Simulation summary

compound, symmetry, case, functional, result
MnFeCo2, Immm, -, GGA-PBE, a-axis length 2.836 Å; cell length b 4.073 Å; c-axis lattice parameter 8.051 Å; crystallographic density D_x 8.164 g/cm^3; average distance from each atom to its closest neighbor 2.450 Å; minimum interatomic distance 2.439 Å
CoAg3Al6, P3m1, "Ge on the Al site (Ge_Al) (next to 1 Co), 1/18 substitution", GGA-PBE, a-axis length 4.314 Å; c-axis lattice parameter 10.52 Å; mean distance between the dopant and the closest atom 2.360 Å; relative variation of the volume per atom 0.837 %